Computed values

| Formula | Space group | Functional | Electrons per atom (filled shells, Cu 3d) | Band centre from the Fermi level (filled shells, Cu 3d) [eV] | Electrons per atom (filled shells, Ge 4s) | Band centre from the Fermi level (filled shells, Ge 4s) [eV] | Electrons per atom (filled shells, Ge 4p) | Band centre from the Fermi level (filled shells, Ge 4p) [eV] |
|---|---|---|---|---|---|---|---|---|
| tetragonal MgCuGe | I4/mmm, #139 | r²SCAN | 9.7 | -3.82 | 1.7 | -8.94 | 3.8 | -3.29 |